r2SCAN predicts that zirconium cobalt silicide (Zr3CoSi3) in Cmcm, No. 63 has a phonon-limited resistivity at 300 K along the most conductive direction (r2SCAN) of 13.44 μΩ·cm, a ρ_max/ρ_min over crystal directions in r2SCAN of 3.62, a r2SCAN electron-phonon resistivity at 77 K in the Ziman approximation of 2.74 μΩ·cm, a temperature coefficient of resistivity (TCR) due to electron-phonon scattering at 300 K, calculated with r2SCAN of 0.391 % per K, a τ_Drude (300 K, r2SCAN) of 31.8 fs and an intraband plasma energy at the r2SCAN level of 2.47 eV. r2SCAN predicts that MgTi4C3N2 in R-3m has a phonon-limited resistivity at 300 K along the most conductive direction (r2SCAN) of 14.24 μΩ·cm, a ρ_max/ρ_min over crystal directions in r2SCAN of 7.74, a r2SCAN electron-phonon resistivity at 77 K in the Ziman approximation of 0.83 μΩ·cm, a temperature coefficient of resistivity (TCR) due to electron-phonon scattering at 300 K, calculated with r2SCAN of 0.524 % per K, a τ_Drude (300 K, r2SCAN) of 20.2 fs and an intraband plasma energy at the r2SCAN level of 3.47 eV. r2SCAN gives ReRh in Pmma a phonon-limited resistivity at 300 K along the most conductive direction (r2SCAN) of 7.27 μΩ·cm, a ρ_max/ρ_min over crystal directions in r2SCAN of 1.82, a r2SCAN electron-phonon resistivity at 77 K in the Ziman approximation of 1.11 μΩ·cm, a temperature coefficient of resistivity (TCR) due to electron-phonon scattering at 300 K, calculated with r2SCAN of 0.374 % per K, a τ_Drude (300 K, r2SCAN) of 15.6 fs and an intraband plasma energy at the r2SCAN level of 5.91 eV. r2SCAN gives ErTmAu2 intermetallic in Fm-3m, No. 225 a phonon-limited resistivity at 300 K along the most conductive direction (r2SCAN) of 23.75 μΩ·cm, a ρ_max/ρ_min over crystal directions in r2SCAN of 1.00, a r2SCAN electron-phonon resistivity at 77 K in the Ziman approximation of 5.63 μΩ·cm, a temperature coefficient of resistivity (TCR) due to electron-phonon scattering at 300 K, calculated with r2SCAN of 0.337 % per K, a τ_Drude (300 K, r2SCAN) of 6.2 fs and an intraband plasma energy at the r2SCAN level of 5.78 eV.